Calculated properties

short-circuited W(110)/Hf₀.₅Zr₀.₅O₂(001)/W(110) capacitor with a polar Pca2_1 film, abrupt-interface single-domain slab with 8 cation planes, ordered cation arrangement, film lattice imposed in plane on bcc W, zero of polarization at cubic fluorite, 1/2 H inserted at the top interface per topmost cation, P toward the top electrode; r2SCAN+rVV10 (remark: not checked against measurements); change in conduction band offset at the top electrode relative to the stoichiometric interface: -0.15 eV
short-circuited Ru(0001)/Hf₀.₅Zr₀.₅O₂(111)/Ru(0001) capacitor with a polar Pca2_1 film, 6 cation planes thick, ordered alloy, hcp Ru strained to fit the film, abrupt single-domain model, polarization counted from cubic fluorite, with Y in place of all the outermost cations and 1/2 O removed for each outermost cation at its top interface, polarized away from the top interface; PBEsol on r2SCAN+rVV10 geometries (remark: not checked against measurements); change in conduction band offset at the top electrode relative to the stoichiometric interface: 0.67 eV
wurtzite Al₀.₆₇Sc₀.₃₃N(0001) capacitor with short-circuited Al(111) electrodes, 8 cation planes thick, ordered alloy with zigzag chains of the rarer cation, fcc Al strained to fit the film, abrupt single-domain model, with 1/3 N removed for each outermost cation at its top interface, polarized toward the top interface; RPBE on r2SCAN+rVV10 geometries (remark: not checked against measurements; an electrode reconstructed; an electrode reconstructed in the reference capacitor); change in conduction band offset at the top electrode relative to the stoichiometric interface: -0.57 eV
short-circuited Mo(110)/Hf₀.₅Zr₀.₅O₂(001)/Mo(110) capacitor with a polar Pca2_1 film, 8 cation planes thick, ordered alloy, bcc Mo strained to fit the film, abrupt single-domain model, polarization counted from cubic fluorite, with 1/2 O removed and 1/2 N added for each outermost cation at its top interface, polarized toward the top interface; r2SCAN+rVV10 (remark: not checked against measurements); change in conduction band offset at the top electrode relative to the stoichiometric interface: -0.07 eV